DFT results

compound  system  functional  remark  net Mo growth per cycle (100 °C) [atoms/nm²]
thermal ALD of Mo on Mo(110) from Mo((CH3)3CN)2Cl2, then AlH3(N(CH3)3)  doses: 10 Pa for 2 s then 100 Pa for 10 s, with 5 s purges  a mean-field microkinetic model on RPBE//rev-vdW-DF2 (worse than guessing on published processes)  this model missed its lab check; the model has no sink for the precursor's carbon, so any that stays limits growth; no growth of Mo, with solid AlN favoured; that may be false, as this functional puts deposition too far uphill; the co-reactant alone keeps depositing its own metal  0.00